compound; case; functional; remark; absolute energy difference between the two domains [eV]
Y in place of Zr paired with a vacancy of O at the 180° domain wall on (010) in polar orthorhombic (Pca21) ZrO2; with the tetragonal pattern kept and the polar layers in register, charge +1, defect at (0, 0, 0) and (-0.25, -0.25, -0.25) of the non-polar parent's cell, 3-fold O site, one defect per 54 Å² of wall; LDA on r2SCAN+rVV10 geometries; "not checked against measurements; the defect's form is only metastable; uncorrected for its images' field, which can attract the wall"; 0.087